First-principles data

* interstitial H in a-InGaZnO4 at a reduced density of 5.24 g/cm³, Zn–H–Zn bridge in charge state -1, bonds of 1.62 and 1.71 Å, min. H···O separation 2.67 Å: DFT-r2SCAN (remark: a learned potential made the glass; this method's wavenumbers just missed their lab check) largest harmonic wavenumber of the hydrogen vibrations 1543 cm-1, Bader net charge on hydrogen -0.39 e